Simulation summary

tetragonal In<sub>3</sub>O<sub>4</sub>I in P4/mmm, on the lattice of Bi3O4I; r2SCAN meta-GGA; calculated bandgap: 0.00 eV
tetragonal PdCs<sub>2</sub>H<sub>4</sub> in P4<sub>2</sub>/mnm, +1.2% uniaxial strain along [001]; r2SCAN meta-GGA; calculated bandgap: 3.18 eV
HgZn2Te3 in C2221; HSE06 hybrid DFT; calculated bandgap: 1.35 eV
Fe2Co3Ni in C2/m; PBEsol+SOC; calculated bandgap: 0.00 eV
cubic RuHfK<sub>2</sub>O<sub>6</sub> in Fm-3m; DFT (PBEsol); calculated bandgap: 0.00 eV
Mo2CrS2Se4 in P3m1, -1% biaxial strain in the (0001) plane; HSE06 hybrid DFT (remark: not the ground state; doubtful); calculated bandgap: 0.00 eV
monoclinic Ag<sub>2</sub>SCl<sub>6</sub> in C2/m; DFT-LDA; calculated bandgap: 1.44 eV
Mg4HgSeTe4 in I-4; HSE06 hybrid DFT; calculated bandgap: 2.49 eV
hexagonal BaO in P6<sub>3</sub>/m; DFT (PBEsol); calculated bandgap: 1.40 eV [measured: BaO (rocksalt, Fm-3m): band gap = 4.0 eV]
rhombohedral Zn<sub>4</sub>Cd<sub>3</sub>Se<sub>7</sub> in R3m; DFT-LDA; calculated bandgap: 0.55 eV
monoclinic Rb<sub>3</sub>KCsF<sub>5</sub> in Cm; HSE06 hybrid DFT; calculated bandgap: 7.60 eV
orthorhombic Al<sub>2</sub>GaBP<sub>4</sub> in Amm2; HSE06 hybrid DFT; calculated bandgap: 1.62 eV
Ir2ZnGa in P4/mmm, on the lattice of Ir2ZnAl; DFT (PBEsol); calculated bandgap: 0.00 eV
monoclinic Al<sub>6</sub>C<sub>3</sub>TeS<sub>2</sub> in C2; vdW-DF2; calculated bandgap: 0.29 eV
Mg4ZnO5 in Immm, at 8 GPa; MS2; calculated bandgap: 3.79 eV
monoclinic Ga<sub>3</sub>InSe<sub>4</sub>Te<sub>2</sub> in Cm; r2SCAN meta-GGA; calculated bandgap: 0.97 eV